First-principles data

Formula & Space group & System & Theory & Remark & Result \\
\hline
wurtzite-structure GaN containing 12.5 at.% beryllium and 12.5 at.% germanium relative to total cations & - & fully relaxed, single Ga36Be6Ge6N48 SQS & r²SCAN+rVV10 & - & average Born dynamical charge of N transverse to the c axis -2.59 e; Z*33(N), mean, with axis 3 along c -2.72 e \\
Be-doped AlP (F-43m, 7.6×10²⁰ cm⁻³, 3.12% of Al sites substituted) & - & non-SOC calculation, ordered array of neutral impurities, host at its undoped r2SCAN lattice constants & LAK on r²SCAN geometries & not checked against measurements & EV − EF 0.125 eV; depth of the Fermi level below the CBM 2.502 eV \\
amorphous HfO2/amorphous SiO2 stack sandwiched between TiN(001) electrodes with 1.7 additional oxygen atoms/nm² & - & N atom (bonded to 6 Ti at 2.07 to 2.12 Å; 3.0 Å from the defect's centre; 2.1 Å into the electrode from the electrode's outer plane against the amorphous HfO2) at an N vacancy (4.2 Å into the electrode from the electrode's outer plane against the amorphous HfO2) in a stack & PBEsol ΔSCF on r²SCAN geometries & atoms' shifts narrowly missed their lab check; one small model of the interface; the stack has a lower, rebuilt form & XPS binding-energy shift of N 1s from the same atom's defect-free value 0.10 eV; initial-state contribution to the N 1s core-level shift relative to the same atom without the defect 0.08 eV; core-hole screening contribution to the N 1s shift with respect to the same atom in the absence of the defect 0.02 eV \\
reaction CoCp2* → Co(Cp)* + (Cp)* on Co/Si-terminated CoSi(100) precovered with 1.9 (Cp) per nm² & - & lateral cell area: 1.56 nm² & r²SCAN+rVV10//rev-vdW-DF2 & the same calculation in rev-vdW-DF2 missed its lab check on clean surfaces' barriers; the energy of spin polarization is rev-vdW-DF2's; a lower path may have been missed; DFT didn't follow the whole path; the slab's lower magnetic state isn't used; may be off by tenths of an eV, from the treatment of spin & energy barrier for the surface reaction from the adsorbed initial state 1.80 eV \\
fully passivated Si(100)-2×1 with one NH2 on each dimer atom along one side of the row and one H on each along the other & - & band of the symmetric Si-N stretch of NH bonded to two Si (mixed with the rock of CH3 bonded to Si; Si-C stretch of CH3 bonded to Si; one mode per cell) at the reacting site after the step N-H* + SiMe3(NMe2) → N-SiMe3* + HNMe2, A_cell = 1.2 nm² & rev-vdW-DF2 & not checked against measurements; the product may have lower forms & infrared intensity per cell for polarization perpendicular to the surface 0.0 km/mol \\
rutile SnO2 & P42/mnm & Os on Sn's site, charge +3, spin 1/2, about D2h symmetry, nucleus: Sn with 6 O at 2.03 to 2.23 Å, 3.8 Å from the atom with the most spin, mean of 4 alike & r²SCAN on HSE06 geometries & - & net unpaired spin inside the atomic Voronoi polyhedron 0.002 electrons \\
clean Ni(111) & - & ordered monolayer of the thiol C12H23F3S (R-SH → RS* + ½ H2, R = 12,12,12-trifluorododecyl), packing density 3.85 molecules/nm², 1 per supercell & optB88-vdW on rev-vdW-DF2 geometries & not checked against measurements; noisy by about 0.05 eV & bare-surface work function Φ0 5.39 eV \\
monocation [Hg(C3H3O4)(H2O)4]⁺ in water solution & - & trigonal bipyramidal, singlet, ligand bound by 1 carboxyl O, protonated at carboxyl O; ligand, in any protonation state: malonate & ωB97M-V/SMD//B3LYP-D4 with 12 explicit outer waters & - & sum of IAO charges on the outer-shell water molecules 0.27 e \\
amorphous mixed oxide of indium, gallium and zinc in the atomic proportions 2:3:1 & - & O atom (bonded to 1 In, 2 Ga and 1 Zn; 3.25 Å from the defect) at interstitial H (charge -1; as a hydroxyl; nearest metals Ga at 2.4 Å, Ga at 2.5 Å, In at 2.6 Å, Ga at 2.7 Å and In at 2.9 Å) & r2SCAN & not checked against measurements; a learned potential made the glass; it may ionize in a larger cell; metals trap two of the electrons, and in HSE06 such forms are almost never as stable as charge +1; without the cell's charged background, about 0.2 eV higher per unit of positive charge; with the core hole its sign may differ & initial-state contribution to the O 1s binding energy shift from the average over O atoms in the defect-free film -0.14 eV; O 1s binding energy shift in the initial-state approximation, relative to the same atom without the defect -0.11 eV \\
SiO2 (amorphous, 4.1 surface OH per nm²) & - & Ti atom (in I2Ti; bonded to 2 I, and to 2 O of the surface) of the adsorbed product of the step O-H* + O-TiI3* → (O)2TiI2* + HI (earlier: TiI4 binds at O-H and loses I as HI), at a coverage of 0.69/nm² & r²SCAN ΔSCF on r²SCAN+rVV10 geometries & not checked against measurements; one small patch, and a learned potential made the glass; the surface is metastable, as it has a lower form; the product may have lower forms; less sure for a transition metal in a compound & core-level Ti 2p3/2 binding-energy shift (relative to Ti bonded to 4 I in gaseous titanium tetraiodide) 0.23 eV; initial-state part of the Ti 2p3/2 shift (relative to Ti bonded to 4 I in gaseous titanium tetraiodide) 0.26 eV; final-state (screening) part of the Ti 2p3/2 shift (relative to Ti bonded to 4 I in gaseous titanium tetraiodide) -0.03 eV \\
beta-Ga2O3 & - & nearest-neighbor Si_Ga–Fe_Ga pair, charge +1, spin 5/2, on the Ga site with 4 O at a mean 1.84 Å and the Ga site with 6 O at a mean 2.00 Å, about Cs symmetry, nucleus: Ga with 4 O at 1.83 to 1.86 Å, 3.28 Å from the atom with the most spin, mean of 2 alike & DD-PBE0 on HSE06 geometries & - & ⁶⁹Ga quadrupole coupling constant 13.4 MHz; net unpaired spin inside the atomic Voronoi polyhedron 0.005 electrons \\
amorphous mixed oxide of indium, gallium and zinc in the atomic proportions 1:2:1 & - & O atom (neighbours Ga at 1.84 Å (which has 4 O), Zn at 1.88 Å (4 O), Zn at 1.94 Å (3 O); 2.67 Å from the defect) at an O vacancy holding one H (charge -1; as H on metal; the missing O was bonded to 2 In and 1 Ga; nearest metals Zn at 1.6 Å, Ga at 1.7 Å, In at 2.3 Å, In at 2.5 Å and In at 3.7 Å) & HSE06 on r²SCAN geometries & such values missed their lab check; a learned potential made the glass; metals trap two of the electrons, and in HSE06 such forms are almost never as stable as charge +1 & ¹⁷O C_Q -5.10 MHz; quadrupolar asymmetry parameter ηQ 0.87 \\
amorphous SiO2 capped with amorphous Al2O3 & - & Al atom (bonded to 4 O at 1.75 to 1.91 Å; 3.1 Å from the defect's centre; 1.8 Å into the amorphous Al2O3 from the interface) at an O vacancy with added 2 H (charge +4; 2.0 Å into the amorphous Al2O3 from the interface) in a stack & HSE06 & one small model of the interface; includes a wider rearrangement of the stack; an unsure alignment; atoms move off their sites; the passivant doesn't stay bonded at the defect & q_Al (IAO, ground state) 1.38 e \\
the reaction Mo((CH3)3CN)2Cl2* + O* → Mo(CH3C(CH2)(CH3)N)((CH3)3CN)Cl2* + OH* on Mo(110) precovered with 9.1 O per nm² & - & 1.75 nm² cell & r²SCAN+rVV10//rev-vdW-DF2 & the same calculation in rev-vdW-DF2 missed its lab check on clean surfaces' barriers; the clean surface's cell may differ in width & transition-state energy relative to that on the clean surface, both referenced to the gas phase 2.35 eV \\
a-In-Zn-O (cation ratio In:Zn = 1:5) & - & H atom (neighbours Zn at 1.56 Å (which has 3 O), Zn at 1.93 Å (4 O), Zn at 2.07 Å (3 O); nearest O at 2.34 and 2.68 Å) at an O vacancy holding one H (charge -1; as H on metal; the missing O was bonded to 1 In and 3 Zn; nearest metals Zn at 1.6 Å, Zn at 1.9 Å, In at 2.1 Å, Zn at 2.5 Å and Zn at 3.1 Å) & r2SCAN & such values missed their lab check, which had only other elements; a learned potential made the glass; it may ionize in a larger cell; metals trap two of the electrons, and in HSE06 such forms are almost never as stable as charge +1 & C_Q (e²qQ/h) of ²H 0.066 MHz; quadrupolar asymmetry parameter ηQ 0.38 \\
polar o-phase Hf0.5Zr0.5O2 (Pca21, No. 29) with anion-site fractions of 3.12% N and 3.12% F & - & zero stress, single Hf16Zr16O60N2F2 SQS, single domain, axis 1 ∥ long axis, axis 3 ∥ P (fluorite reference) & HSE06 & not checked against measurements & stress-form piezoelectric constant (e33) -1.07 C/m²; stress-form piezoelectric constant (e31) -1.81 C/m²; stress-form piezoelectric constant (e32) -1.46 C/m²; stress-form piezoelectric constant (e15) -0.32 C/m²; stress-form piezoelectric constant (e24) 0.53 C/m² \\
polar Pca2₁ Hf0.5Zr0.5O2 with cation-site La and anion-site F fractions of 12.5% and 6.25% respectively & - & zero stress, single Hf14Zr14La4O60F4 SQS, single domain, axis 1 ∥ long axis, axis 3 ∥ P (fluorite reference) & PBEsol & not checked against measurements & stress-form piezoelectric constant (e33) -1.28 C/m²; stress-form piezoelectric constant (e31) -1.52 C/m²; stress-form piezoelectric constant (e32) -1.13 C/m²; stress-form piezoelectric constant (e15) -0.18 C/m²; stress-form piezoelectric constant (e24) 0.65 C/m² \\
clean GaN(10-10) slab & - & O atom (bonded to C; one of 5 alike) of intact adsorbed Mo(CO)6, at a coverage of 1.01/nm² & r²SCAN on r²SCAN+rVV10 geometries & - & ground-state Bader charge of O -1.20 e; net Bader charge of the core-ionized oxygen atom, core-hole charge included -0.74 e; extra electrons in the adsorbate's Bader volumes with the core hole relative to the ground state (overestimate of charge transfer) 0.27; max–min spread in initial-state O 1s chemical shifts among like atoms 0.55 eV \\
amorphous phase of MgAl2O4 & - & one triplet O2 molecule, at one cell's bottleneck, in a ring of 4 Al, 1 Mg and 5 O atoms, centred 1.93 Å from the nearest atom of the undisturbed glass, closest contact O to Al 2.22 Å, at the transition state & r²SCAN+rVV10 & a learned potential made the glass; bonds of the glass change; the search can miss sites where the gas takes an electron or reacts; for the intact gas, which may also react with the glass; the gas is partly an ion, which semilocal DFT favours; some of the gas's spin passes to the glass; one of the path's saddles is unconfirmed, so the barrier may be too low; a lower path may be missing & sum of the net Bader charges of the molecule's atoms -0.57 e; molecular spin moment ratio μ_mol/μ_free 0.75; guest molecule bond length 1.294 Å; maximum displacement d_max of any glass atom 1.77 Å; glass strain energy 2.70 eV; residual network strain energy once the penetrant is removed 1.78 eV \\
bare (100) facet of MnO & - & reaction Mn* + NbF5(g) → [1 Nb in Mn's place, with 3 F adsorbed]* + MnF2(g) at a top Mn atom (originally bonded to 5 O), A = 1.35 nm² per surface cell & HSE06-D3(BJ)//r²SCAN+rVV10 & not checked against measurements & conversion reaction energy -0.25 eV \\
solid W(C5H5)(allyl)(CO)2 & - & molecular crystal, space group P21/c, 8 formula units per primitive cell, hypothetical packing copied from the Cr analogue, an ordered model of a disordered crystal & rev-vdW-DF2 & - & mean distance between bonded tungsten and carbon atoms 2.256 Å; shortest O···H contact between neighbouring molecules 2.26 Å; shortest C···H contact between neighbouring molecules 2.54 Å; smallest intermolecular C–C separation 3.15 Å; shortest W···C contact between neighbouring molecules 4.34 Å \\
Sc-terminated ScSi(010) with subsurface interstitial O & - & axes c < a < b, the most weakly bound atom of an adsorbed layer of 5.2 O atoms/nm² (3 per cell), with the others left on the surface, most stable site up to 2.15 Å deep & rev-vdW-DF2 & - & maximum displacement of a substrate atom due to all O atoms in the supercell 0.37 Å; substrate deformation energy per supercell caused by all its O atoms 1.13 eV \\
gas-phase proton-transfer reaction W(OH)F5 + H2O → W(OH)2F4 + HF & - & - & transition-state theory with Eckart tunneling on ωB97M-V//ωB97X-D3(BJ) & this method missed its lab check on rates & log₁₀[k∞(100 °C)/(cm³ molec⁻¹ s⁻¹)] -23.9; log₁₀[k∞(200 °C)/(cm³ molec⁻¹ s⁻¹)] -21.9; log₁₀[k∞(300 °C)/(cm³ molec⁻¹ s⁻¹)] -20.7; log₁₀[k∞(400 °C)/(cm³ molec⁻¹ s⁻¹)] -19.7 \\
gas-phase EtCp protonolysis (EtCp)Rh(CO)2 + CH3SH → Rh(CH3S)(CO)2 + EtCpH & - & EtCpH: 1-ethylcyclopentadiene & ωB97M-V//ωB97X-D3(BJ) & this method missed its lab check on activation energies; the saddle lies below the separated products; part of the path wasn't followed, so the barrier may be higher & H(TS) − H(separated reactants) at 298 K on the singlet (S = 0) surface 76.5 kJ mol⁻¹ \\